compound	symmetry	system	theory	remark	CBM depth below vacuum [eV]	measured
InGaSSe	R3m	ultrathin sheet, 1-layer	PBE	doubtful	4.5	-
NbN	I41md	(110) surface, 9.3 Å film	r2SCAN	-	2.5	-
Nb2AsP	Pc	(010) surface, 14.3 Å film	PBE	-	4.0	-
(11-20) ordered CdSe0.5Te0.5 surface	P3m1	11.0 Å thick film	HSEsol	-	3.9	-
(100) tetragonal rutile SnO2 surface	-	9.7 Å thick film	r²SCAN+D3(BJ)	-	6.2	SnO2 (rutile, P42/mnm): electron affinity = 4.5 eV (approximate, from conduction band minimum versus vacuum)
(11-20) ordered Mg0.75Zn0.25O surface	P3m1	4.8 Å thick film	PBE0@PBE	-	2.3	-
(11-20) AlBN2 surface	P3m1	4.3 Å thick film	PBEsol	-	3.2	-
(100) TeSe surface	C2	16.7 Å thick film	PBEsol	-	5.0	-
(11-20) In2Ga2AlP5 surface	R3m	4.0 Å thick film	r2SCAN	-	3.6	-
stishovite (SiO2)	P42/mnm	(110) slab, 15.0 Å thick film	PBE	-	4.2	SiO2 (phase not stated): electron affinity = 0.9 eV
(11-20) MgS2 surface	R-3m	21.9 Å thick film	PBE	-	4.2	-
(11-20) BiSb3 surface	R3m	8.8 Å thick film	PBE+D3	-	4.0	-
(11-20) SnGe2SeTe2 surface	P3m1	8.4 Å thick film	PBEsol	-	4.1	-
Si3N4	-	(0001) slab, ca. 7 Å thick, outermost nitrogen exchanged for antimony	PBE	-	3.7	-
(010) ordered Ge0.5Si0.5O2 surface	Cmmm	9.2 Å thick film	r2SCAN	-	5.0	-
ordered WSe1.5Te0.5	P21/m	ultrathin sheet, thickness of 2 layers	optB86b-vdW	-	3.6	-
3R-MoS2	R3m	ultrathin sheet, 1-layer	optB86b-vdW	-	4.3	MoS2 (P63/mmc): electron affinity = 4 eV
HfSSe	P3m1	ultrathin sheet, thickness of 2 layers	PBE	-	5.1	-
(010) ordered Sn0.5Si0.5O2 surface	Pc	10.7 Å thick film	PBEsol	-	5.3	-
rhombohedral Bi2Se3	R-3m	ultrathin sheet, thickness of 2 layers	PBE+D3(BJ)	-	5.1	-
HfZrS2Se2	Cm	sheet, 1 layer	r²SCAN+D3(BJ)	doubtful	5.1	-
Sr2MgWO6	I4/m	(100) surface, 5.5 Å film	HSE06@PBE	-	1.5	-
SnSi3H	-	sheet	vdW-DF-cx	-	3.9	-
rock-salt SnTe	Fm-3m	(001) surface, 16.0 Å film	PBE	-	3.9	SnTe (Fm-3m): electron affinity = 4.2 eV (8e+20 carriers per cm³, from Al-Al2O3-SnTe junction, tunnelling)
(110) NaAgO surface	F-43m	8.1 Å thick film	PBE+D3(BJ)	-	3.4	-
Cd2ZnTe3	P3m1	(11-20) surface, 4.5 Å film	PBEsol	-	3.3	-
Bi4TeS5	-	sheet	PBE	-	5.3	-
altaite (PbTe)	-	(110) slab, 13.9 Å thick film	r2SCAN	-	3.9	PbTe (Fm-3m): electron affinity = 4.6 eV
(11-20) ordered Mg0.5Zn0.5Se surface	P3m1	8.2 Å thick film	AM05	-	3.6	-
PbCl2-type ThS2	Pnma	(001) surface, 12.8 Å film	PBE0	-	2.9	-
LiCuBr2	P-4m2	ultrathin sheet, thickness of 4 layers	rSCAN	-	3.3	-
(11-20) CaCdF4 surface	R-3m	5.7 Å thick film	PBEsol	-	2.9	-